## Mo3NbTa2 in R-3m
LDA results
electronic DOS in a window of about ±0.4 eV centered on the Fermi energy: 0.831 states/eV per atom

## LiMg2Y in P4/mmm, (3+3) SL
MACE-MPA-0 (machine-learned potential) results
E_f: -0.07 eV/atom

## Bi4SSe2 in R-3m
HSE06+D3(BJ) results
electronic DOS in a window of about ±0.4 eV centered on the Fermi energy: 0.104 states/eV per atom

## Ca2O6PbZr in C2/m
HSE06 results
volumetric mass density: 5.871 g/cm³
average nearest-neighbor distance: 2.137 Å
unit-cell parameter a: 9.909 Å
cell parameter along the b axis: 5.803 Å
length of lattice vector c: 5.700 Å
conventional unit-cell parameter β: 125.0 degrees